We ran r²SCAN on an O atom (neighbours Ga at 1.91 Å (which has 5 O), Zn at 2.01 Å (4 O), In at 2.17 Å (5 O), In at 2.21 Å (5 O); 2.6 Å from the defect) at an O vacancy (charge +2; the missing O was bonded to 2 In, 1 Ga and 1 Zn; nearest metals In at 2.3 Å, Zn at 2.4 Å, In at 2.5 Å, Ga at 2.8 Å and Zn at 3.3 Å) in amorphous form of InGaZnO₄ (remark: such values missed their lab check; a learned potential made the glass) and found that its ¹⁷O quadrupolar coupling constant C_Q is 2.59 MHz and its EFG tensor asymmetry is 0.17.